| Formula | Space group | System | Theory | Remark | Result |
|---|---|---|---|---|---|
| TlIn<sub>2</sub>WO<sub>3</sub>F<sub>3</sub> | R3, no. 146 | - | HSE06 | - | V/N 18.6 Å³/atom |
| Sc<sub>2</sub>InAlN<sub>4</sub> | P4/mmm, no. 123 | - | HSE06 | - | cell parameter a 3.147 Å; cell length c 8.879 Å; theoretical density 5.433 g/cm3; average distance from each atom to its closest neighbor 2.101 Å; smallest interatomic separation 2.025 Å |
| orthorhombic Zn3SSeTe | Imm2 | (100) slab, 6.1 Å thick film | LDA | - | CBM depth below vacuum 4.06 eV |
| (100) MgLaGa<sub>2</sub>Al surface | I-4m2, no. 119 | thickness t = 6.5 Å | r²SCAN+SOC | - | calculated VBM–CBM gap 0.00 eV |
| CaY<sub>2</sub>Te<sub>3</sub> | P-3m1, no. 164 | neutral tellurium on the calcium site (TeCa), 24-site supercell | PBEsol | - | density of states N(E) averaged over approximately E<sub>F</sub> ± 0.4 eV 0.424 states/eV per atom |
| MgCd<sub>5</sub>Hg<sub>2</sub>Te<sub>8</sub> | Pm, no. 6 | neutral vacancy on the tellurium sublattice (VTe) (site 1 of 8), 32-site supercell | LDA | doubtful: the cell isn't fully relaxed | density of states N(E) averaged over approximately E<sub>F</sub> ± 0.4 eV 0.246 states/eV per atom |
| (11-20) V<sub>4</sub>AlC<sub>2</sub>P surface | P-6m2, no. 187 | thickness t = 4.4 Å | HSE06 | - | calculated VBM–CBM gap 0.00 eV |
| PbCdSn<sub>2</sub>Se<sub>4</sub> | Pmmm, no. 47 | - | HSE06 | doubtful: it includes the strain energy of another functional's geometry | enthalpy of formation -0.49 eV per atom |
| D022 NbAl<sub>3</sub> | - | hafnium at the aluminum position (HfAl) (site 1 of 2), 1 out of 27 | r²SCAN | - | density of states N(E) averaged over approximately E<sub>F</sub> ± 0.4 eV 0.178 states/eV per atom |
| VCu<sub>5</sub>Al<sub>2</sub> | Pmmm, no. 47 | neutral aluminum on the copper site (Al<sub>Cu</sub>) (next to 8 Cu), 32-site supercell | HSE12 | - | density of states N(E) averaged over approximately E<sub>F</sub> ± 0.4 eV 0.168 states/eV per atom; total spin moment per cell 0.000 μ_B; highest spin magnetic moment among all atomic sites 2.385 μ_B |
| KYIn<sub>2</sub>Cl<sub>6</sub> | R3, no. 146 | neutral vacancy on the indium sublattice (VIn) (site 2 of 2), 30-site supercell | v2-sregTM | doubtful: the moment doesn't fit the electron count, so bands are partly filled on this k-mesh | highest spin magnetic moment among all atomic sites 0.426 μ_B |
| NbVO<sub>5</sub> | Pnma, no. 62 | hafnium at the niobium position (Hf<sub>Nb</sub>), 1 out of 4 | r²SCAN | - | calculated widest gap in the density of states around E<sub>F</sub> 2.109 eV; calculated E<sub>LUMO</sub> − E<sub>HOMO</sub> 0.000 eV |
| AcTlSe<sub>2</sub> | R-3m, no. 166 | - | HSE06 | - | enthalpy of formation -1.61 eV per atom |
| V<sub>6</sub>MoAl | Amm2, no. 38 | - | PBEsol | - | density of states N(E) averaged over approximately E<sub>F</sub> ± 0.4 eV 1.086 states/eV per atom |
| (100) Ta<sub>5</sub>Pt surface | C2/m, no. 12 | thickness t = 4.8 Å | SG4 | - | electron work function 3.59 eV |
| Co<sub>2</sub>Pd | P-62m, no. 189 | - | MEAM (force field) | - | V/N 12.5 Å³/atom |